DFT results

At the MS2 level, In3As2Sb (P3m1) (remark: doubtful: it includes the strain energy of another functional's geometry) shows a formation energy from the elements of -0.16 eV per atom.
At the revPBE level, WS3 (P4/nmm) (remark: doubtful: it includes the strain energy of another functional's geometry) shows a formation energy from the elements of -0.09 eV per atom.
According to TPSS, VGaSr2O6 (Fm-3m) (remark: doubtful: it includes the strain energy of another functional's geometry) has a formation energy from the elements of -2.60 eV per atom.
At the MACE-MPA-0 (machine-learned potential) level, IrPt2PdSi4 (Pm) shows a formation energy from the elements of -0.68 eV per atom.
According to DFT-LDA, WSnTe4 (P2/m) (remark: doubtful: it includes the strain energy of another functional's geometry) has a formation energy from the elements of 0.01 eV per atom.
At the PBEsol+D3 level, AgCuS (copper silver sulfide) (Cmcm) (remark: doubtful: it relaxed to a cell whose proportions differ from the given one's by over 8%) shows a formation energy from the elements of -0.18 eV per atom.
At the PBEsol+D3(BJ) level, MgZn2S3 (Cm) (Cm order) (remark: doubtful: it includes the strain energy of another functional's geometry) shows a formation energy from the elements of -1.07 eV per atom.
According to GGA-PBEsol, Cu2NiPt (R-3m) has a formation energy from the elements of -0.02 eV per atom.